Simulation summary

- GaAl2N2Sb (I-4m2, No. 119), at the lattice parameters of GaAl2N2As: PBEsol ρ0 × λ (∥ c) 82.35 10⁻¹⁶ Ω m²
- In3GaSe2S2 (R3m, No. 160), +3% uniaxial deformation along [11-20]: rVV10 average volume per atom 28.0 Å^3/atom